Simulation summary

PbFCl-type praseodymium oxychloride in P4/nmm, #129, (100) surface plane, film 4.0 angstroms in thickness / GGA-PBE / EA 4.32 eV
silver(II) fluoride in P21/c, #14, freestanding sheet, 2-layer / PBE+D3(BJ) / EA 7.03 eV
cubic diamond (carbon), (111) surface plane, slab thickness 8.2 Å, H-passivated / LDA / EA 1.06 eV
SnSi2Ge3 in Imm2, (010) surface, 18.2 Å film, hydrogen-capped / r²SCAN / EA 3.53 eV
B4 magnesium oxide, (10-10) surface plane, film 11.4 angstroms in thickness / GGA-PBEsol / EA 2.60 eV; vs expt.: MgO (Fm-3m): electron affinity = 1 eV
AlAs3Ga2 in Imm2, #44, (010) surface plane, film 18.1 angstroms in thickness / r²SCAN / EA 4.15 eV
AlBN2, (11-20)-oriented film, with a thickness of about 7 Å, orientation given in the ordered crystal's own axes / optB88-vdW / EA 2.76 eV
beta-manganese pyrovanadate in C2/m, #12, (110) surface plane, film 15.3 angstroms in thickness / r²SCAN / EA 5.04 eV; vs expt.: Mn2V2O7 (phase not stated): electron affinity = 3.9 eV (film, n-type, undoped, UPS and optical gap)
ordered In0.5Ga0.5N in Pmn21, #31, (100) surface plane, film 10.0 angstroms in thickness / RPBE / EA 4.15 eV
InGaS2 in P63mc, sheet, 1 layer / rVV10 (remark: doubtful) / EA 5.00 eV
ordered W0.5Mo0.5O3 in Pm, #6, freestanding sheet, 1L nanosheet / PBE0@PBE (remark: doubtful) / EA 6.76 eV
cadmoselite (cadmium selenide), (11-20) surface plane, film 6.4 angstroms in thickness / LDA / EA 4.41 eV; vs expt.: CdSe (hexagonal, P63mc): electron affinity = 4.95 eV
Al2As3B in P3m1, #156, (11-20) surface plane, film 7.6 angstroms in thickness / GGA-PBEsol / EA 4.44 eV
1T-tin diselenide in P-3m1, #164, freestanding sheet, 3-layer / LDA / EA 5.59 eV; vs expt.: SnSe2 (P-3m1): electron affinity = 5.18 eV (n-type)
ordered Ge0.5Si0.5O2 in Cc, #9, (010) surface plane, film 13.3 angstroms in thickness / GGA-PBE / EA 5.42 eV
AlAs3GaIn in P3m1, #156, (11-20) surface plane, film 4.1 angstroms in thickness / PBE+D4 / EA 3.65 eV